DFT results

Q: What does MEAM (force field) give for the (110) surface of rock-salt TiN (Fm-3m) (6.0 Å film)?
A: The surface energy is 3.22 J/m2.